First-principles data

Within r²SCAN+rVV10, near-interface V_O for SiO$_2$ on the polar c-plane faces of 4H-SiC (0.9 Å into the amorphous SiO2 from interface 1, the Si face, (0001), of 4H-SiC against SiO2, total charge 0, reaction: Si-Si + H2O → Si-OH + H-Si) (remark: one path at one site in one model; the bonds that change differ from those named; an end point may not be fully relaxed; more than one step, with one saddle converged; not checked against measurements) is found to have an energy at the top of the minimum-energy path relative to the unreacted neutral site and isolated H$_2$O of 1.35 eV.